Calculated properties

When AuBiF4 [I41/amd] is calculated with r2SCAN+D4, the hole mass (harmonic mean over directions) is 5.976 m_e.

We ran PBEsol on rhombohedral scandium lithium copper oxide Sc2LiCuO4 [R-3m] (superlattice, 1/1 stacking) (remark: doubtful) and found that its hole mass (harmonic mean over directions) is 5.757 m_e.